{"formula": "Si2CGe", "sg": "P3m1", "xc": "GGA-PBEsol", "electronic density of states near the Fermi level (within about 0.4 eV) [states/eV per atom]": 0.242}
{"formula": "NbWSe2Te2", "sg": "P-6m2, no. 187", "xc": "r2SCAN+D3(BJ)", "remark": "doubtful", "electronic density of states near the Fermi level (within about 0.4 eV) [states/eV per atom]": 0.471}
{"formula": "TaW7N8", "sg": "Pm, no. 6", "case": "neutral N-site vacancy (site 8 of 8), 32-atom simulation cell", "xc": "r2SCAN+D3(BJ)-ATM+SOC", "electronic density of states near the Fermi level (within about 0.4 eV) [states/eV per atom]": 0.412}
{"formula": "TaSiC2", "sg": "P63mc, no. 186", "case": "substitutional In on the Si site, 1-in-8 replacement", "xc": "DFT-LDA", "electronic density of states near the Fermi level (within about 0.4 eV) [states/eV per atom]": 0.322}
{"formula": "Ti2CN", "sg": "Cmmm, no. 65", "xc": "r²SCAN", "electronic density of states near the Fermi level (within about 0.4 eV) [states/eV per atom]": 0.307}
{"formula": "HfZr5N6", "sg": "P2/m", "case": "neutral N vacancy (site 2 of 4), 24-atom cell", "xc": "r²SCAN", "electronic density of states near the Fermi level (within about 0.4 eV) [states/eV per atom]": 0.323}
{"formula": "CdMg4SeTe4", "sg": "R-3m", "xc": "GGA-PBEsol", "electronic density of states near the Fermi level (within about 0.4 eV) [states/eV per atom]": 0.136}
{"formula": "PtPdSi", "sg": "P31m, no. 157", "case": "neutral Pd-site vacancy, 27-atom simulation cell", "xc": "r²SCAN", "electronic density of states near the Fermi level (within about 0.4 eV) [states/eV per atom]": 0.203}
{"formula": "Ta3Nb", "sg": "Fm-3m", "xc": "SCAN", "electronic density of states near the Fermi level (within about 0.4 eV) [states/eV per atom]": 1.299}
{"formula": "dihafnium sulfide (Hf2S)", "sg": "P63/mmc, no. 194", "case": "substitutional Zr on the Hf site, 1-in-16 replacement", "xc": "GGA-PBEsol", "electronic density of states near the Fermi level (within about 0.4 eV) [states/eV per atom]": 0.435}
{"formula": "ScTiC2", "sg": "R-3m", "xc": "r²SCAN", "electronic density of states near the Fermi level (within about 0.4 eV) [states/eV per atom]": 0.406}
{"formula": "Ag", "sg": "Fm-3m", "xc": "GGA-PBE", "remark": "doubtful", "electronic density of states near the Fermi level (within about 0.4 eV) [states/eV per atom]": 0.288}
{"formula": "TiTaSi4", "sg": "F222, no. 22", "case": "neutral Ti-site vacancy, 36-atom simulation cell", "xc": "DFT-LDA", "electronic density of states near the Fermi level (within about 0.4 eV) [states/eV per atom]": 0.304}
{"formula": "TaWO4", "sg": "Cmmm, no. 65", "xc": "GGA-PBE", "remark": "doubtful: the cell's symmetry or starting geometry may have kept it from a lower structure", "electronic density of states near the Fermi level (within about 0.4 eV) [states/eV per atom]": 0.433}
{"formula": "IrCuAl2", "sg": "Cmme, no. 67", "xc": "r2SCAN+SOC", "electronic density of states near the Fermi level (within about 0.4 eV) [states/eV per atom]": 0.069}
{"formula": "ordered Hf0.5Zr0.5GeS", "sg": "P4mm, no. 99", "xc": "GGA-PBE", "remark": "doubtful", "electronic density of states near the Fermi level (within about 0.4 eV) [states/eV per atom]": 0.200}
{"formula": "ordered NiGe0.5Si0.5", "sg": "P21/m, no. 11", "case": "substitutional Co on the Ni site (site 1 of 2), dopant: Co, 25%", "xc": "r²SCAN", "electronic density of states near the Fermi level (within about 0.4 eV) [states/eV per atom]": 0.295}
{"formula": "HfAuGa", "sg": "P-6m2, no. 187", "xc": "GGA-PBE", "electronic density of states near the Fermi level (within about 0.4 eV) [states/eV per atom]": 0.478}
{"formula": "B2 MgAg", "sg": "Pm-3m", "xc": "r²SCAN", "electronic density of states near the Fermi level (within about 0.4 eV) [states/eV per atom]": 0.277}
{"formula": "C15 ZrZn2", "case": "substitutional Ta on the Zr site, 1-in-8 replacement", "xc": "GGA-PBEsol", "remark": "doubtful", "electronic density of states near the Fermi level (within about 0.4 eV) [states/eV per atom]": 0.909}
{"formula": "HfTi2Nb3CN5", "sg": "Cm, no. 8", "xc": "PW91", "electronic density of states near the Fermi level (within about 0.4 eV) [states/eV per atom]": 0.406}
{"formula": "LuFeGaO4", "sg": "Cm", "xc": "GGA-PBE", "remark": "doubtful", "electronic density of states near the Fermi level (within about 0.4 eV) [states/eV per atom]": 0.428, "spin polarization near EF [%]": -96.05}
{"formula": "CuPt-ordered Ga2AsSb", "sg": "R3m", "xc": "GGA-PBE", "electronic density of states near the Fermi level (within about 0.4 eV) [states/eV per atom]": 0.029}
{"formula": "W6MoN7", "sg": "P-6m2", "case": "Cl substituting for N (site 2 of 4), 4.76% Cl", "xc": "r2SCAN+D3(BJ)-ATM", "remark": "doubtful: the cell isn't fully relaxed", "electronic density of states near the Fermi level (within about 0.4 eV) [states/eV per atom]": 0.480}